Calculated properties

compound  system  functional  remark  result
amorphous InGaZnO4 (cooled at 270 K/ps)  O atom (of those within 4 Å) whose 1s level changes most at interstitial H (charge -1)  HSE06 ΔSCF on r2SCAN geometries  not checked against measurements; a learned potential made the glass; some sites aren't minima in HSE06; some sites include a lasting rearrangement of the glass; most sites probably have a lower form  O 1s XPS BE shift variability between sites (1 SD, n = 32) 0.41 eV
EtSH adsorbed on amorphous Si3N4 with 4.3 NH2 and 4.3 NH per nm²  adsorbed as the whole molecule, 0.86 per square nanometre  ωB97M-V//r2SCAN+rVV10  not checked against measurements; one small patch, and a learned potential made the glass; the surface is metastable, as it has a lower form  E_slab+ads − E_slab − E_ads,free -0.65 eV